1. amorphous ternary oxide containing indium and gallium in a mole ratio of 2 to 1, In atom (bonded to 5 O; to 6 O without the defect; 2.60 Å from the defect) at interstitial H (charge -1; as H on metal; nearest metals Ga at 1.6 Å, In at 2.1 Å, In at 2.6 Å, In at 3.2 Å and In at 3.5 Å): HSE06 on r2SCAN geometries (remark: such values missed their lab check, which had only other elements; a learned potential made the glass; usually not the lowest form at this charge; the sign means little, as η is near 1) indium-115 quadrupolar coupling C_Q -334 MHz
2. amorphous ternary oxide containing indium and zinc in a mole ratio of 5 to 1, In atom (bonded to 4 O; 3.95 Å from the defect) at interstitial H (charge -1; as H on metal; nearest metals In at 1.8 Å, In at 2.3 Å, In at 2.4 Å, In at 3.6 Å and In at 3.7 Å): DFT-r2SCAN (remark: such values missed their lab check, which had only other elements; a learned potential made the glass; usually not the lowest form at this charge; includes a lasting rearrangement of the glass) indium-115 quadrupolar coupling C_Q 238 MHz, ηQ 0.80
3. amorphous In-Zn oxide (In:Zn = 2:1), In atom (bonded to 6 O; 3.71 Å from the defect) at an O vacancy holding one H (charge -1; as H on metal; the missing O was bonded to 2 In and 1 Zn; nearest metals In at 1.4 Å, In at 2.0 Å, Zn at 3.1 Å, Zn at 3.2 Å and In at 3.7 Å): DFT-r2SCAN (remark: such values missed their lab check, which had only other elements; a learned potential made the glass; metals trap two of the electrons, and in HSE06 such forms are almost never as stable as charge +1; includes a lasting rearrangement of the glass) indium-115 quadrupolar coupling C_Q 204 MHz, ηQ 0.17